Calculated properties

Na2VS2F (space group C2/m) was studied in GGA-PBEsol, where its shortest center-to-vertex distance in the V coordination polyhedron equals 2.397 angstrom and its d$_{max}$ from V to its first coordination shell equals 2.409 angstrom.
Within GGA-PBEsol, GeSi$_5$N$_8$ (space group F$\bar{4}$3m) is found to have a frequency of the lowest Γ-point optical mode (negative values denote imaginary frequencies) of 283.0 cm^-1, an average electronic part of the relative permittivity of 5.492, a static refractive index n(0) averaged over directions of 2.343 and a double refraction (n$_e$ − n$_o$) of 0.000.
In$_2$AlSb$_3$ (space group Cm) was studied in mBJ, where its calculated minimum direct energy gap equals 0.907 eV.
Au5Cu3 (space group I4mm) (at 4 GPa) was studied in HSE, where its calculated band gap E$_g$ equals 0.00 eV.
Within DD-r2SCANH, C$_4$H$_{12}$Si (space group Pnma) (under 8 GPa pressure) is found to have a calculated minimum direct energy gap of 9.600 eV.
Within GGA-PBEsol, Fe$_2$PtMnNi$_4$ (space group P4/mmm) is found to have a magnetization M of 1.39 μ_B/atom.
Sb$_2$Ga$_2$SSe$_5$ (space group P$\bar{3}$m1) (+1% strain applied along the [11$\bar{2}$0] axis) was studied in HSE06+D3(BJ), where its electronic density of states near the Fermi level (within about 0.2 eV) equals 0.098 states/eV per atom.
Within BEEF-vdW, LaBi$_4$ScO$_9$ (space group Cm) (remark: doubtful: it includes the strain energy of another functional's geometry) is found to have a ΔH$_f$ of -1.93 eV atom⁻¹.
Hf$_2$Mn$_3$Ni (space group R$\bar{3}$m) was studied in GGA-PBEsol, where its electronic density of states near the Fermi level (within about 0.2 eV) equals 0.986 states/eV per atom.
Zn$_2$Si$_2$PSb$_2$As (space group C2) ((001) in-plane biaxial strain of +1.5%) was studied in CHGNet 0.3.0+D3(BJ) (machine-learned potential), where its elastic strain energy equals 0.610 meV per atom and its direction-averaged in-plane stress σ$_{ip}$ (positive for tension) equals 0.343 GPa.
ZnSiO$_3$ ilmenite ((10$\bar{1}$0) in-plane biaxial strain of -1%) was studied in HSE, where its calculated band gap E$_g$ equals 6.02 eV.
Within GGA-PBEsol, BaMoWO$_6$ (space group P$\bar{3}$1m) (remark: doubtful: a missing or small moment may come from starting with too little spin, or none) is found to have a magnetization M of 0.12 μ_B/atom.
VFe$_5$S$_8$ (space group Pm) ((001) in-plane biaxial strain of -2.4%) was studied in GGA-PBEsol, where its average volume per atom equals 14.3 Å³/atom.
Within HSE, BaSrScSbO$_6$ (space group R3) (constrained to the BaSrScBiO$_6$ lattice) (remark: doubtful) is found to have an electron band mass of 0.58 m0.
Within GGA-PBEsol, UPS (space group P4/nmm) is found to have an elastic tensor component C$_{13}$ of 55.91 GPa, an elastic tensor component C$_{33}$ of 184.5 GPa, an elastic tensor component C$_{44}$ of 69.75 GPa, a largest atomic spin magnetic moment of 1.662 μB, a Hill-averaged Poisson ratio of 0.252 and a polycrystalline longitudinal sound velocity of 4.719 km s⁻¹. When it is measured, the ordered moment is 1.6 μB (ZrSiS type, for U).
CF$_4$ (space group Cmc2$_1$) (under 2 GPa pressure) was studied in HSE06+D3, where its d$_{max}$ from C to its first coordination shell equals 1.325 angstrom and its relative volume change equals -16.25 %.